Calculated properties

| crystal | system | theory | remark | net Si GPC at 100 °C [atoms/nm²] | net Ti GPC at 100 °C [atoms/nm²] |
|---|---|---|---|---|---|
| Ti(N(CH3)2)4/SiH4 thermal ALD of TiSi on the Si-terminated TiSi(210) surface (axes b < c < a) | doses: 10 Pa for 2 s then 100 Pa for 10 s, with 5 s purges | a mean-field microkinetic model on rev-vdW-DF2 (worse than guessing on published processes) | this model missed its lab check; growth from the precursor alone may be false; the model has no sink for the precursor's carbon, so any that stays limits growth; saturation is unsure, as dense layers rebuild the surface; no growth of TiSi, with solid SiC favoured; that may be false, as this functional puts deposition too far uphill | 0.00 | 0.00 |